Within r²SCAN, K₂BaTa₂O₇ (I4/mmm, no. 139) (external pressure of 8 GPa) is found to have an average volume per atom of 13.8 Å³ per atom.